Task: estimate the hybrid DFT (HSE06) result for NaZnHSe (space group R-3m, No. 166).
Answer: calculated band gap Eg 3.29 eV